* chalcopyrite CuAlS2 [I-42d]: Hartree-Fock highest zone-centre vibration of the computed cell 442.8 cm⁻¹
* TiCoNiGa [I-4m2], at 4 GPa: LAK density of states within about 0.2 eV of the Fermi level 0.426 states/eV per atom, mean Fermi velocity 2.251 10⁵ m/s
* LuRbS2 [P63/mmc]: SOGGA lowest optical phonon at the zone centre (negative if imaginary) 39.50 cm⁻¹
* Al3In3Mg2 [C222]: TM volume 20.1 Å³/atom
* F3LiSn [R3m]: PET-MAD-S 1.6 (machine-learned potential) energy of formation -2.71 eV/atom
* Zr2Ti3VO2 [Imm2], -2.4% uniaxial strain along [010]: PET-MAD-S 1.6 (machine-learned potential) lowest optical phonon at the zone centre (negative if imaginary) 118.4 cm⁻¹
* F2NbO8TaZr2 [P2], +2.25% biaxial strain in the (001) plane: PET-OMAD-S (machine-learned potential) lowest optical phonon at the zone centre (negative if imaginary) 97.11 cm⁻¹
* CRuVW [P-6m2]: HSE06 energy of formation -0.27 eV/atom